Simulation summary

Q: What does r²SCAN molecular dynamics give for the recoil ejection of F from the surface of Si0.5Ge0.5(100)-(2×1), with one H on each dimer atom, then modified (added HF: 2.4 per nm²) (kick along the outward normal to the F atom, which has 1 F-Si bond to the surface and is outermost, 1.22 nm² cell at 0 K, one trajectory after a recoil of 5.374 eV, the departing fragment being the kicked atoms with any ligands that hung on them, less any that have broken away) (remark: may be off, as the trajectory didn't conserve energy well)?
A: The magnetic moment within the departing fragment's atomic spheres at 7.6 fs is 0.00 μB, the magnetic moment within the departing fragment's atomic spheres at 16.44 fs is 0.00 μB, the magnetic moment within the departing fragment's atomic spheres at 32.94 fs is 0.00 μB and the magnetic moment within the departing fragment's atomic spheres at 112.44 fs is 0.05 μB.

Task: estimate the r²SCAN molecular dynamics result for the recoil ejection of HfF(OH) from the surface of amorphous HfO2 with 6.7 OH per nm², then modified (added HF: 1.7 per nm²) (10.69 eV recoil of HfF(OH) as a whole along the outward surface normal, 4 Hf-O bonds to the surface, Hf 2.06 Å below the highest atom, 1.19 nm² cell, 0 K, single trajectory, departing fragment = kicked atoms plus any ligands still attached, minus any atoms that broke away) (remark: may be off, as the trajectory didn't conserve energy well; a learned potential made the glass).
Answer: magnetic moment within the departing fragment's atomic spheres at 17.8 fs 0.00 μB, magnetic moment within the departing fragment's atomic spheres at 37.3 fs 0.00 μB, magnetic moment within the departing fragment's atomic spheres at 64.3 fs 0.00 μB, magnetic moment within the departing fragment's atomic spheres at 106.3 fs 0.00 μB, magnetic moment within the departing fragment's atomic spheres at 155.8 fs 0.00 μB and magnetic moment within the departing fragment's atomic spheres at 210.41 fs 0.00 μB